Al3NP2 in P3m1, -3% biaxial strain in the (0001) plane, other dimensions held
functional: DFT-PBEsol
strain energy per atom: 23.22 meV atom⁻¹
average of the two in-plane principal stresses (tension taken as positive): -7.766 GPa

Mg$_3$Zn$_2$O$_5$ in #12, -0.75% (010) biaxial strain
functional: MACE-MPA-0 (machine-learned potential)
strain energy per atom: 1.145 meV atom⁻¹
average of the two in-plane principal stresses (tension taken as positive): -2.499 GPa

B$_3$N$_2$P in #119, +0.75% (110) biaxial strain
functional: DFT-r2SCAN
strain energy per atom: 1.598 meV atom⁻¹
average of the two in-plane principal stresses (tension taken as positive): 4.815 GPa

Mo$_2$S$_2$SeTe in #8, (100)-plane biaxial strain: +2%, cell clamped out of plane
functional: rVV10
strain energy per atom: 10.55 meV atom⁻¹
average of the two in-plane principal stresses (tension taken as positive): 3.869 GPa

HgZnSn$_2$Sb$_4$ in #82, +3% shear deformation between [110] and [001]
functional: PET-OMat-S (machine-learned potential)
strain energy per atom: 2.237 meV atom⁻¹
shearing stress: 0.715 GPa

Ba$_2$Ag$_2$SeTeF$_2$ in #99, -1.5% (100) biaxial strain
functional: DFT-PBEsol
strain energy per atom: 3.075 meV atom⁻¹
average of the two in-plane principal stresses (tension taken as positive): -1.476 GPa

Al$_3$InSe$_4$ in #221, -0.8% strain applied along the [110] axis
functional: TM
strain energy per atom: 0.141 meV atom⁻¹
uniaxial stress σ (positive in tension): -0.237 GPa

α-Ta$_2$C, -0.8% (11-20) biaxial strain
functional: MACE-MPA-0 (machine-learned potential)
strain energy per atom: 3.227 meV atom⁻¹
average of the two in-plane principal stresses (tension taken as positive): -4.752 GPa

Ga$_4$BAs$_5$ in #160, ε = +1% along [11-20], all other strain components zero
functional: GFN1-xTB (tight binding)
strain energy per atom: 0.724 meV atom⁻¹
uniaxial stress σ (positive in tension): 1.058 GPa

Mn2Ge in P63/mmc, +3% shear strain between [0001] and [11-20]
functional: HISS
remark: doubtful
strain energy per atom: 1.161 meV atom⁻¹
shearing stress: 0.684 GPa

LiLuNiSn in F-43m, -1% biaxial strain in the (001) plane
functional: OFR2
strain energy per atom: 2.108 meV atom⁻¹
average of the two in-plane principal stresses (tension taken as positive): -1.978 GPa

In3GaTe2SeS in Cm, +2.25% shear strain between [001] and [010]
functional: rVV10
strain energy per atom: 1.004 meV atom⁻¹
shearing stress: 0.441 GPa

kesterite Ag$_2$ZnSiS$_4$, -0.8% strain applied along the [110] axis
functional: DFT-r2SCAN
strain energy per atom: 0.260 meV atom⁻¹
uniaxial stress σ (positive in tension): -0.502 GPa

zinc-blende BP in F-43m, +3% shear strain between [110] and [001]
functional: AM05
strain energy per atom: 6.038 meV atom⁻¹
shearing stress: 5.477 GPa

Y$_2$ScInN$_4$ in #25, -3.6% strain applied along the [001] axis
functional: revTPSS
strain energy per atom: 17.94 meV atom⁻¹
uniaxial stress σ (positive in tension): -11.81 GPa

bromellite (BeO), +2% (10-10) biaxial strain
functional: rMS-RPBEl
strain energy per atom: 7.808 meV atom⁻¹
average of the two in-plane principal stresses (tension taken as positive): 8.938 GPa

InTe in #225, -2.4% (111) biaxial strain
functional: DFT-HSE06
strain energy per atom: 5.995 meV atom⁻¹

GaAlP2 in P3m1, +3% uniaxial strain along [11-20]
functional: DFT-r2SCAN
strain energy per atom: 7.766 meV atom⁻¹
uniaxial stress σ (positive in tension): 4.066 GPa

MgFeNi2C in P4/mmm, -0.5% uniaxial strain along [100]
functional: MACE-MPA-0 (machine-learned potential)
strain energy per atom: 0.210 meV atom⁻¹
uniaxial stress σ (positive in tension): -1.230 GPa

Cd2HfSnO6 in R3, +3% biaxial strain in the (0001) plane
functional: DFT-r2SCAN
strain energy per atom: 23.36 meV atom⁻¹
average of the two in-plane principal stresses (tension taken as positive): 9.767 GPa

Ga4NP2As in I-42m, +3.6% shear strain between [110] and [001]
functional: PET-OMAD-S+D3(BJ) (machine-learned potential)
strain energy per atom: 5.140 meV atom⁻¹
shearing stress: 2.617 GPa

Cu$_2$Ga$_2$SeTe$_3$ in #5, (001)-plane biaxial strain: -3.6%, cell clamped out of plane
functional: r²SCAN+SOC
strain energy per atom: 30.64 meV atom⁻¹
average of the two in-plane principal stresses (tension taken as positive): -5.697 GPa

In$_3$GaSe$_2$S$_2$ in #160, -1% (0001) biaxial strain
functional: rev-vdW-DF2
strain energy per atom: 1.616 meV atom⁻¹
average of the two in-plane principal stresses (tension taken as positive): -0.914 GPa

In$_2$GaN$_3$ in #164, ε = +1.5% along [0001], all other strain components zero
functional: DFT-r2SCAN
strain energy per atom: 3.112 meV atom⁻¹
uniaxial stress σ (positive in tension): 6.019 GPa